Computed values

With a learned potential, we obtain for Lu4PbC2Sb in P-6m2, #187 (pair: Pb Sb) a lowest antisite-pair formation energy from a machine-learning interatomic potential of -0.13 eV and a ΔE of the lowest-energy competing ordering in a small cell (machine-learning potential) of -7 meV per atom.